DFT results

formula & symmetry & case & method & result \\
\hline
LiCoSeS & P3m1 & temperature: 300, bands: hse06, carriers: holes, doping: 19 & AMSET without the carriers' screening of phonons (r²SCAN's bands fitted to HSE06's, with spin-orbit coupling) & relative contribution of polar optical phonons to hole scattering in the pure crystal at room temperature 68 %; intrinsic hole–polar-phonon scattering rate at room temperature 15.2 per ps; p-type Seebeck coefficient S (10¹⁹ cm⁻³, 300 K, AMSET) 361 uV/K \\
LiSrN & P42/mmc & temperature: 300, bands: hse06, carriers: holes, doping: 19 & AMSET without the carriers' screening of phonons (r²SCAN's bands fitted to HSE06's, with spin-orbit coupling) & relative contribution of polar optical phonons to hole scattering in the pure crystal at room temperature 96 %; intrinsic hole–polar-phonon scattering rate at room temperature 66.1 per ps; p-type conductivity at p = 10¹⁹ cm⁻³ and 300 K (AMSET) 17 S/cm; p-type Seebeck coefficient S (10¹⁹ cm⁻³, 300 K, AMSET) 317 uV/K \\
La$_{3}$InAl$_{2}$H$_{18}$ & P$\bar{3}$, trigonal & temperature: 300, bands: hse06, carriers: holes, doping: 19 & AMSET without the carriers' screening of phonons (r²SCAN's bands fitted to HSE06's, with spin-orbit coupling) & relative contribution of polar optical phonons to hole scattering in the pure crystal at room temperature 77 %; intrinsic hole–polar-phonon scattering rate at room temperature 21.9 per ps; p-type Seebeck coefficient S (10¹⁹ cm⁻³, 300 K, AMSET) 418 uV/K \\
Na$_{2}$ZnS$_{2}$ & Ibam, orthorhombic & temperature: 300, bands: hse06, carriers: holes, doping: 19 & AMSET (r²SCAN's bands fitted to HSE06's, with spin-orbit coupling) & relative contribution of polar optical phonons to hole scattering in the pure crystal at room temperature 96 %; intrinsic hole–polar-phonon scattering rate at room temperature 294.4 per ps; p-type Seebeck coefficient S (10¹⁹ cm⁻³, 300 K, AMSET) 409 uV/K \\